Computed values

compound & symmetry & theory & remark & formation energy [eV atom⁻¹] \\
\hline
Ca3PN3 & P4/mmm, #123 & LDA & doubtful: it includes the strain energy of another functional's geometry & -0.97 \\
GaAl3N3Sb & Cm, #8 & PET-MAD-S 1.6 (machine-learned potential) & - & -0.62 \\
Cs2K2OCl2 & I4/mmm, #139 & HSE06 & - & -1.62 \\
Ti2AlC MAX phase & P63/mmc & LDA & - & -0.76 \\